Calculated properties

TaNbAs2 (space group Pmm2)
functional: LAK
remark: doubtful: it includes the strain energy of another functional's geometry
E_form: -0.6 eV per atom

Co1 Ni1 Ru2 Si8 (space group P2/m)
functional: PET-OMat-S (machine-learned potential)
E_form: -0.3 eV per atom

Al1 Cu2 In1 Se4 (space group I-4)
functional: DFT (PBEsol)
E_form: -0.5 eV per atom

rock-salt VH (space group Fm-3m)
functional: DFT (PBEsol)
E_form: -0.2 eV per atom

MoCo2Al (space group Fm-3m)
functional: r2SCAN+rVV10
remark: doubtful
E_form: -0.2 eV per atom

wurtzite SiGe
functional: r2SCAN meta-GGA
remark: doubtful: it includes the strain energy of another functional's geometry
E_form: 0.0 eV per atom

In1 Sn1 (space group Pm-3m)
functional: AM05
E_form: 0.0 eV per atom

C1 Sn7 (space group Amm2)
functional: r2SCAN+SOC
remark: doubtful: it includes the strain energy of another functional's geometry
E_form: 0.4 eV per atom

S5 Se3 Sn4 (space group Cm)
functional: DFT (PBE)
remark: doubtful: it includes the strain energy of another functional's geometry
E_form: -0.4 eV per atom

gallium(III) telluride (Ga2Te3) (space group Cc)
functional: PET-MAD-S 1.6 (machine-learned potential)
E_form: -0.4 eV per atom
lab value: Ga2Te3 (α, F-43m): formation enthalpy = -0.495 eV/atom

Co1 Fe1 Pt2 (space group Cmmm)
functional: MACE-MPA-0 (machine-learned potential)
E_form: -0.2 eV per atom

indium monotelluride (InTe) (space group R3m)
functional: PET-OMAD-S+D3(BJ) (machine-learned potential)
E_form: -0.2 eV per atom
lab value: InTe (I4/mcm): formation enthalpy = -17.2 kcal/mol (298 K)

Mg4 O8 Si1 Sn1 (space group F-43m)
functional: SevenNet-0+D3(BJ) (machine-learned potential)
E_form: -2.6 eV per atom

strontium nitride bromide (Sr2NBr) (space group R-3m)
functional: PET-MAD-S 1.6 (machine-learned potential)
E_form: -1.6 eV per atom

Sn2 Ti2 Zn2 Zr1 (space group Fmmm)
functional: DFT (PBE)
E_form: -0.3 eV per atom

C2 W1 Zr1 (space group Pmm2)
functional: PET-MAD-S 1.6 (machine-learned potential)
E_form: -0.3 eV per atom